| formula | space group | case | method | remark | calculated band gap [eV] | lab value |
|---|---|---|---|---|---|---|
| MnAu$_{4}$Mg$_{3}$ | I4/mmm | ε$_{biax}$ = +2.25% in the (001) plane | vdW-DF-C09 | - | 0.00 | - |
| Mg$_{2}$HfPO$_{6}$ | R3 | - | PBEsol | - | 0.00 | - |
| Cs2NaLi2Br5 | P1 | +1.5% uniaxial strain along [100] | evGW0@r²SCAN | doubtful: the cell's symmetry or starting geometry may have kept it from a lower structure | 7.05 | - |
| ScPt$_{2}$Cd | P4/mmm | under 20 GPa pressure | TM | - | 0.00 | - |
| kesterite Cu$_{2}$ZnSiS$_{4}$ | I-4 | - | WC | - | 1.80 | Cu2ZnSiS4 (orthorhombic, wurtzite-derived, Pmn21): band gap = 2.94 eV |
| Ti2IrAl3 | Cmmm | - | PBEsol+DMFT | - | 0.00 | - |
| Sc$_{3}$Co$_{4}$Si$_{4}$ | Immm | - | PBEsol | - | 0.00 | - |
| C24H16S2 | P21/c | at 2 GPa | DD-r²SCANH | - | 2.94 | - |
| ordered KAl$_{0.5}$Ga$_{0.5}$Se$_{2}$ | P1 | - | HSE06 | - | 3.54 | - |
| C6F4I2 | P21/c | -1% biaxial strain in the (001) plane | HSE06+D3 | - | 4.05 | - |
| rock-salt CdTe | Fm-3m | +1.6% uniaxial strain along [001] | LDA | - | 0.00 | unstrained CdTe (F-43m): band gap = 1.45 eV (bulk) |
| Ag$_{2}$CaSiS$_{4}$ | Pmn2$_{1}$ | - | B3LYP | - | 3.35 | - |
| AuSnP | C2 | on the lattice of AuSnAs | r2SCAN | - | 0.00 | - |
| Rh$_{5}$Ag | Cmmm | - | HSE06 | - | 0.00 | - |
| ordered Si$_{0.5}$Ge$_{0.5}$ | I-4 | in the SiSn lattice | MS2 | - | 0.29 | Si0.5Ge0.5 (alloy, amorphous): optical gap = 1.43 eV (film, hydrogenated a-Si,Ge:H, about 50 at.% Ge, magnetron sputtered, Tauc plot) |
| AgCuHgSnTe$_{4}$ | I-4 | - | optB88-vdW | - | 0.00 | - |
| CaNiSi2 | Cmmm | - | HSE06 | - | 0.00 | - |
| Sn$_{2}$TiS$_{4}$Se$_{2}$ | C2/m | - | HSE06+D3(BJ) | - | 0.65 | - |
| TeI$_{4}$ | I4$_{1}$/amd | uniaxially strained by +2.25% along [001], zero transverse strain | PBE0@PBE | - | 3.11 | - |
| VSn$_{3}$Se$_{8}$ | P-3m1 | - | HSE06+D3(BJ) | - | 0.00 | - |
| MgSnCSe | Aem2 | - | PBEsol | - | 0.00 | - |
| Al$_{2}$Ge$_{2}$O$_{7}$ | C2/m | under 9 GPa pressure | GLLB-SC | - | 7.10 | - |
| Sr$_{2}$CuO$_{2}$I | R-3m | ε$_{biax}$ = -1.6% in the (0001) plane | sX-LDA | - | 3.54 | - |
| Ti$_{2}$WRuN$_{4}$ | P-6m2 | - | HSE06 | - | 0.00 | - |